Compound & Space group & Case & Theory & Remark & Result \\
\hline
hexagonal 2H-MoS2 (P63/mmc) with Mo sites 3.12% occupied by V (5.8×10²⁰ dopants/cm³) & - & periodically doped bulk layered solid, neutral dopants, cell held at the pristine r2SCAN+rVV10 size and shape, no spin-orbit interaction & TASK on r2SCAN+rVV10 geometries & the same calculation in HSE06 missed its lab check & Drude effective mass of the pure host with as many valence-band holes on a homogeneous negative background 0.813 m0; unscreened plasma energy of the pristine host with as many holes and a uniform compensating background charge 0.989 eV \\
diamond cubic silicon & Fd-3m & S–Sn complex (S_Si–Sn_Si), most stable configuration of each charge state & DD-r2SCAN & - & charge-state transition level (+/0) referenced to the VBM 0.88 eV; pressure derivative of the (+1/0) level position above the valence-band maximum -8 meV/GPa; d[EC − ε(+1/0)]/dP -9 meV/GPa \\
GaN(10-10) fully covered with Ga-OH and N-H groups (one OH per top Ga, one H per top N) & - & Hf atom (in C8H25HfN4; bonded to 4 N, and to 2 O of the surface) of reacted Hf(NMe2)4 (split into C6H18HfN3 (on O) and C2H7N (with H from the slab, with no bond to the surface)), adsorption density 1.01 nm⁻² & r2SCAN on r2SCAN+rVV10 geometries & other products may be lower & ground-state QTAIM charge of Hf 2.48 e; q_Bader(Hf) with the core hole (hole charge included) 2.51 e; Bader electrons gained by the adsorbate upon core-hole creation (overestimates the charge transfer) 0.26 \\
Hf on Mo's site beside an adatom of H in free-standing monolayer 2H-MoSe2 & - & - & HSE06 & the same atoms are lower as another defect; such sites, shapes and spins missed their lab check & Hf Bader charge, charge state 0 1.85 e; d_min(H–Se) in charge state 0 1.57 angstrom; H Bader charge, charge state 0 -0.09 e; total spin magnetization for charge state -1 0.0 μ_B; d_min(Hf–H) in charge state -1 2.04 angstrom; Hf Bader charge, charge state -1 1.83 e \\
gaseous La(C12H19N2)3 (C12H19N2 has SMILES CC(C)N=C(C#CC1CC1)[N-]C(C)C) & - & from the crystal with space group P-1, 2 formula units per primitive cell, hypothetical packing copied from the Ho analogue, an ordered model of a disordered crystal & rev-vdW-DF2 & - & molecular dipole moment 3.80 D; La-N bond length (avg.) 2.525 angstrom \\
α-cristobalite SiO2(101) slab bearing 4.9 single silanols (≡Si-OH) per square nanometer of surface & - & band of the symmetric C-H stretch of CH3 bonded to Si (3 modes per cell) at the reacting site before the step O-SiMe3* + ZrCp(NMe2)3 → O-Zr(C5H5)(NMe2)2* + SiMe3(NMe2) (earlier: SiMe3(NMe2) binds at O-H and loses NMe2 as HNMe2), simulation cell of 1.6 nm² & GGA-PBEsol & - & mean length of the bonds involved in the stretch 1.104 angstrom \\
fluorinated anatase TiO2 (001) surface (4.7 terminal F/nm²) with 1.6 HF/nm² adsorbed & - & removal of one surface atom as TiF4(g), cell area 1.28 nm² & rev-vdW-DF2//r2SCAN+rVV10 & not checked against measurements; a rebuilt layer, which a real surface needn't reach; an upper bound & E_rem, lowest value among the sites found, any ligands sourced from the surface 2.66 eV \\
elementary step RuCl2(CO)3* → RuCl(CO)3* + Cl* on the Al termination of RuAl(100) at 22.3 nm⁻² Ru precoverage & - & A = 1.07 nm² & rev-vdW-DF2 & the layer has a lower arrangement that the search missed; the layer rearranges into a lower form than its reference; the layer is metastable & ruthenium-chlorine distance in the activated complex (bond being broken) 3.04 angstrom; imaginary frequency of the transition state (magnitude, rigid slab) 67 1/cm; net Bader charge on the adsorbate in the activated complex -1.38 e; zero-point energy correction to the forward activation energy -0.01 eV \\
charge-compensated Ba-doped tetragonal HfO2 (P42/nmc) with Ba on 6.25% of cation sites and vacancies on 3.12% of O sites & - & lattice-matched to the polar phase's (111) plane under +2% biaxial strain, own minimum-energy orientation, cation disorder from a single Hf30Ba2O62 SQS & r2SCAN+rVV10 & not checked against measurements; the tetragonal cell is distorted, and is tetragonal only on average & minimum pseudocubic lattice parameter 5.127 angstrom; bpc (apc ≤ bpc ≤ cpc) 5.133 angstrom; longest pseudocubic lattice constant 5.267 angstrom \\
the product complex of the gas-phase abstraction PtF6 + SiCl3 → PtF5 + SiCl3F & - & doublet & ωB97X-D3(BJ) & - & molar entropy at 298 K and 1 bar referenced to the isolated reactants -154.8 J/(mol K); platinum–chlorine interatomic distance for the additional bond joining the reactants 2.39 angstrom; bond order (Mayer) of the additional Pt···Cl bonding interaction between the reactants 0.45; Hirshfeld fragment charge (first reactant) -0.44 e; net spin population on the first reactant fragment 1.00 \\
cubic boron arsenide & - & vanadium on the B site, atoms exchanged with reservoirs of the pure elements & HSE06 & a hybrid suits this metal reservoir poorly; not checked against measurements & formation energy for EF in the middle of the band gap 2.66 eV; most stable charge state with the Fermi level at midgap 0.00 e; formation energy at the VBM for charge state +1 2.37 eV; formation energy at the VBM for charge state 0 2.66 eV; formation energy at the VBM for charge state -1 3.58 eV \\
InAs(110), clean surface & - & band of the antisymmetric N-C stretch of CH3 bonded to N (one mode per cell) at the reacting site after the step SiMe3(NMe2) → SiMe3* + NMe2*, simulation cell of 1.6 nm² & rev-vdW-DF2 & the product may have lower forms & harmonic wavenumber 1166 1/cm \\
interstitial H near the interface of orthorhombic HfO2(100) on amorphous Al2O3 & - & 3.6 Å into the amorphous Al2O3 from interface 1, bonded to 1 O at charge +1, bonded to 2 Al at charge -1 & HISS & one site in one model; includes a wider rearrangement of the stack; the same calculation in HSE06 missed its lab check & effective correlation energy U for defect charge q = 0 -3.29 eV \\
aqueous cleavage of the Hf-N bond of Hf(NH2)3-NHHf(NH2)3 (a cluster model of a nitrogen-rich nitride of Hf) by OH⁻ & - & 3 additional explicit water molecules, 1 M etchant, hydrolysis & ωB97M-V/SMD//B3LYP-D4 & this method missed its lab check; the metal has fewer neighbors than in many solids, so may react far more easily than its film; the metal may hold too few waters; ωB97M-V's barriers on metals are below measured ones; forms with a further bridge, which can be much lower, were left out & gas-phase electronic contribution to the activation free energy at 25 °C 119.9 kJ mol⁻¹; continuum solvation term of the activation Gibbs energy ΔG‡ at 25 °C -70.5 kJ mol⁻¹; ZPE correction to the activation free energy at 25 °C 8.5 kJ mol⁻¹; entropic barrier −TΔS‡ at 25 °C 5.0 kJ mol⁻¹ \\
Y2O3 glass & - & one He atom, at one cell's bottleneck, in a ring of 3 Y and 3 O atoms, centred 1.68 Å from the nearest atom of the undisturbed glass, closest contact He to O 2.08 Å & r2SCAN on r2SCAN+rVV10 geometries & not checked against measurements; a learned potential made the glass; bonds of the glass change & energy barrier for permeation from the gas phase to the highest saddle point on the most favourable path through the glass 1.48 eV; activation energy for diffusion, from the most stable site to the top of the easiest path through the glass 1.27 eV \\
amorphous mixed oxide of indium, gallium and zinc in the atomic proportions 3:2:1 & - & O atom (neighbours In at 2.06 Å (which has 6 O), In at 2.13 Å (5 O), Zn at 2.14 Å (5 O), In at 2.37 Å (4 O); 3.51 Å from the defect) at an O vacancy holding one H (charge -1; as H on metal; the missing O was bonded to 2 In, 1 Ga and 1 Zn; nearest metals Ga at 1.6 Å, In at 2.1 Å, In at 2.2 Å, Zn at 2.9 Å and Zn at 3.0 Å) & HSE06 ΔSCF on r2SCAN geometries & not checked against measurements; a learned potential made the glass; it may ionize in a larger cell; metals trap two of the electrons, and in HSE06 such forms are almost never as stable as charge +1; without the cell's charged background, about 0.2 eV higher per unit of positive charge & O 1s core-level shift (CLS) from the mean O binding energy in the pristine film -0.81 eV \\
an O vacancy near the interface of Al2O3 on Ga-terminated GaAs(001) & - & 0.1 Å into the amorphous Al2O3 from interface 1, the upper cation-terminated (001) face of GaAs against Al2O3 & HSE06 & one site in one model; a metastable level; includes a wider rearrangement of the stack; this method missed its lab check & E(+1/0) − EV, with EV of GaAs 0.98 eV \\
thermal ALD of Mo on Mo(321) from Mo(PhEt)2, then O2, then H2 & - & doses: 10 Pa for 2 s then 100 Pa for 10 s then 100 Pa for 10 s, with 5 s purges, PhEt: ethylbenzene & a mean-field microkinetic model on rev-vdW-DF2 (worse than guessing on published processes) & this model missed its lab check; every site acts as a step edge in the model; the precursor already loosens a ligand as it lands; the model has no sink for the precursor's carbon, so any that stays limits growth; saturation is unsure, as dense layers rebuild the surface; rests on which adsorbates are assumed to crowd each other; the precursor may go on decomposing, so the real window may end far lower; the film may be impure; by-products leave only because the model's crowding weakens their binding & onset temperature of the ALD window in a scan from 50 to 400 °C 350 °C \\
Ta(NtBu)(NEt2)3 adsorbed on bare TiN(111), ending in Ti & - & coverage 0.68 per nm², reacted: split into TaC16H38N4 (on Ti) and H (on Ti), 2 C-H bonds opened and 1 Ta-H bond formed & r2SCAN+rVV10 & this method missed its lab check; the slab's magnetism is unchecked; the slab's magnetism is probably much exaggerated; other products may be lower & ΔE_ads, reactive, from the gas phase (exothermic < 0) -6.41 eV \\
O vacancy plus added NH near the interface between amorphous SiO2 and the amorphous InGaZnO4 beneath it & - & in the amorphous InGaZnO4, 2.2 Å away from interface 1 & HSE06 & one site in one model; the passivant doesn't stay bonded at the defect; includes a wider rearrangement of the stack; an unsure charge correction; this method missed its lab check & +5/0 CTL referenced to the VBM of amorphous InGaZnO4 1.62 eV \\
clean GaAs(110) surface & - & reaction H2O(g) → OH* + H* (dissociative adsorption; OH goes to the Ga atom and H to the As atom) at two top atoms that face each other across a trough (bare Ga and bare As), surface supercell of 1.35 nm² & rev-vdW-DF2//r2SCAN+rVV10 & not checked against measurements & pre-reaction adsorption energy, negative when bound -0.79 eV; E_rxn (product vs. separated reactants) -0.09 eV \\
hydroxylated monoclinic HfO2(-111), with 2.3 terminal OH and 2.3 bridging OH per nm² & - & band of the Hf-O stretch of OH bonded to Hf (mixed with the torsion of OH bonded to Hf; one mode per cell) at the reacting site before the step O-H* + AlMe3 → O-AlMe2* + CH4, 1.3 nm² cell & r2SCAN+rVV10 & such values missed their lab check in r2SCAN+rVV10 & harmonic wavenumber 536 1/cm \\
a-In-Zn-O (cation ratio In:Zn = 2:1) & - & O atom (bonded to 2 In and 2 Zn; 3.57 Å from the defect) at interstitial H (charge +1; as a hydroxyl; nearest metals Zn at 2.4 Å, In at 2.6 Å, In at 2.8 Å, In at 2.9 Å and In at 3.0 Å) & LAK on r2SCAN geometries & such values missed their lab check; a learned potential made the glass; the structure isn't a minimum in HSE06 & oxygen-17 quadrupolar coupling C_Q 1.74 MHz \\
amorphous InGaZnO4 & - & O atom (bonded to 1 Ga and 3 Zn; 3.81 Å from the defect) at interstitial H (charge +1; as a hydroxyl; nearest metals In at 2.5 Å, Zn at 2.5 Å, Zn at 2.5 Å, Ga at 2.8 Å and Zn at 3.1 Å) & r²SCAN & not checked against measurements; a learned potential made the glass; without the cell's charged background, about 0.2 eV higher per unit of positive charge; with the core hole its sign may differ & O 1s XPS binding energy shift (initial-state approximation) referenced to the mean of all O sites in the defect-free film -0.07 eV; change in the atom's initial-state O 1s binding energy on introducing the defect 0.19 eV \\
gas-phase ligand-exchange intermediate (reactants Zr(C2H5)Cl3 + Zn(C2H5)2, products Zr(C2H5)2Cl2 + Zn(C2H5)Cl) & - & off-path singlet with both the original and the newly formed bonds & ωB97X-D3(BJ) & - & molar entropy at 298 K and 1 bar referenced to the isolated reactants -210.5 J/(mol K); zirconium–carbon interatomic distance for the additional bond joining the reactants 2.58 angstrom; bond order (Mayer) of the additional Zr···C bonding interaction between the reactants 0.26; zirconium–hydrogen interatomic distance for the additional bond joining the reactants 2.15 angstrom; bond order (Mayer) of the additional Zr···H bonding interaction between the reactants 0.16; chlorine–zinc interatomic distance for the additional bond joining the reactants 2.47 angstrom \\
(-111) surface of monoclinic ZrO2, originally clean, then F-substituted (O replaced by 2 F, 0.8 per nm²) & - & recoil ejection of F from the surface, T = 0 K, cell area A = 1.33 nm², outward recoil ⊥ surface, F bound to 2 substrate Zr atoms, height −0.18 Å relative to the topmost atom & HSE06 on r2SCAN geometries & not checked against measurements & single-point removal energy of neutral F with no geometry optimization 7.01 eV \\
a-In-Zn-O (cation ratio In:Zn = 1:5) & - & O atom (bonded to 4 Zn; 2.70 Å from the defect) at interstitial H (charge -1; as H on metal; nearest metals Zn at 1.7 Å, Zn at 1.7 Å, Zn at 1.9 Å, Zn at 3.1 Å and Zn at 3.2 Å) & HSE06 on r2SCAN geometries & such values missed their lab check; a learned potential made the glass; usually not the lowest form at this charge; the sign means little, as η is near 1 & oxygen-17 quadrupolar coupling C_Q 2.47 MHz \\
wurtzite aluminum nitride & - & B–Hf complex (B_Al–Hf_Al), charge -1, atom: B with 3 N at 1.66 to 1.67 Å, 1 Al at 2.32 Å and 1 Hf at 2.35 Å, part of the defect & PBEsol ΔSCF on r2SCAN geometries & such values missed their lab check, which had only other elements; the ground state's spin is unsure & B 1s core-level shift with respect to B_Al in the 0 charge state -2.61 eV \\
Sn_i in amorphous W39Si23N38 & - & starting positions at the largest voids, after relaxation, mean over sites & r²SCAN & this method missed its lab check; a learned potential made the glass; other atoms move most in some hops; the glass settled further at some sites; single hops understate the barrier to diffusion & migration barrier of the lowest-energy single hop, relative to its starting site 2.61 eV \\
Ruddlesden-Popper phase Ba4Ti3O10 & - & (001) film at -2% biaxial strain, space group Fmm2, the ideal Ruddlesden-Popper cell's axes a ≤ b, single domain at 0 K and fixed strain & r2SCAN+rVV10 with PBEsol's Born charges and ε∞ & this method missed its lab check; functionals disagree on whether it's polar; the soft mode is very sensitive to the pseudopotentials; the cell is polar, so this may be a frozen ferroelectric's response & smallest principal component of the static permittivity tensor 60.3; second-largest principal static dielectric constant 280; highest principal value of the static permittivity tensor 357 \\
reaction Ir(C2H4)2(acac)* + O* → Ir(CH3C(O)CC(CH3)O)(C2H4)2* + OH* on Ir(111) precovered with 7.4 O per nm² & - & 1.61 nm² cell, acac: acetylacetonate & RPBE//rev-vdW-DF2 & - & energy barrier measured from the isolated adsorbed reactants 1.45 eV \\
wurtzite ZnO alloyed with Cd at 8.33% of the cation sites & - & uniform switching path through layered-hexagonal, (0001) film, ε_biax = +3%, one quasirandom Zn44Cd4O48 cell & r2SCAN+rVV10 & this method missed its lab check; real films switch at far lower fields & intrinsic Ec from the steepest slope of the path (forward) 14.7 MV/cm; homogeneous-switching coercive field from the path's steepest slope, backward 14.7 MV/cm \\